{"compound": "5-atom ruthenium cluster on the α-cristobalite SiO2(101) surface functionalized with 4.9 NH2 groups per nm²", "system": "energetically best mounded or standing shape", "method": "r2SCAN+rVV10", "remark": "may include a change of the surface itself; an atom lies within the surface; the program warned about an electronic state; the surface is metastable, as it has a lower form", "overall charge state of the cluster from Bader charge analysis [e]": 0.06, "net Hirshfeld spin moment of the cluster [μ_B]": 0.0, "cluster adhesion energy referenced to the unrelaxed gas-phase cluster in its supported shape (positive means bound) [eV]": 3.71}